{"formula": "Nb4CoAs", "sg": "P4/mcc", "case": "(101) surface, 3.9 Å film", "xc": "r2SCAN+rVV10", "density of states within about 0.2 eV of the Fermi energy [states/eV per atom]": 0.857}